## HCO(ads) on Cl-precovered Rh(111) with an Cl areal density of 6.0 × 10^14 cm⁻², periodic surface cell of 1.01 square nanometres
rev-vdW-DF2 results
minimum bond length from adsorbed-species carbon to surface rhodium: 2.08 Å
minimum bond length from adsorbed-species oxygen to surface rhodium: 2.08 Å
C–H bond distance in the adsorbate: 1.11 Å
C–O bond distance in the adsorbate: 1.28 Å